In experiments on unstrained Ir3Fe (chengdeite, Pm-3m), the density is 19.3 g/cm³ (X-ray density). Within DFT-PBEsol, cubic Ir3Fe (Pm-3m, #221) (+1.6% uniaxial strain along [001]) is found to have a density of 19.50 g/cm³, a mean distance to the nearest neighbour of 2.652 Å, a shortest distance from Fe to its first shell of neighbours of 2.652 Å, a longest distance from Fe to its first shell of neighbours of 2.680 Å and a mean transverse strain of -0.491 %.
orthorhombic AlScY2N4 (Cmmm, #65) was studied in DFT-r2SCAN, where its energy of formation equals -1.65 eV/atom.
Within DFT-PBEsol, monoclinic dimolybdenum trisulfide (P21/m, #11) (+1% uniaxial strain along [010]) is found to have a calculated band gap of 0.00 eV.
trigonal CuNi2Sc3 (P-3m1, #164) (-1.6% biaxial strain in the (0001) plane) was studied in PET-OMAD-S (machine-learned potential), where its energy relative to the unstrained cell equals 5.104 meV/atom and its mean in-plane stress, positive in tension equals -3.321 GPa.